Calculated properties

| crystal | symmetry | functional | calculated least direct gap [eV] |
|---|---|---|---|
| K2CdSnO4 | I-4, No. 82 | r2SCAN meta-GGA | 2.19 |